First-principles data

Formula & Case & Theory & Remark & in vacuo electronic energy contribution to the free energy of activation at 25 °C [kJ mol⁻¹] & Continuum solvation term of the activation Gibbs energy ΔG‡ at 25 °C [kJ mol⁻¹] & ZPE contribution to ΔG‡ at 25 °C [kJ mol⁻¹] & Thermal enthalpy contribution to the Gibbs free energy of activation at 25 °C [kJ mol⁻¹] & −TΔS contribution to ΔG‡ at 25 °C [kJ mol⁻¹] \\
\hline
the aqueous cleavage of the Sn-O bond of Sn(OH)3-OZn(OH)(H2O)2 (a cluster model of an oxide of In, Ga, Zn or Sn, such as IGZO or ITO) by water & 3 further explicit waters, in pure water, hydrolysis & ωB97M-V/SMD//B3LYP-D4 & this method missed its lab check; the metal has fewer neighbors than in many solids, so may react far more easily than its film; the metal may hold too few waters; ωB97M-V's barriers on metals are below measured ones; forms with a further bridge, which can be much lower, were left out & -36.6 & 89.2 & 0.2 & -2.2 & 4.0 \\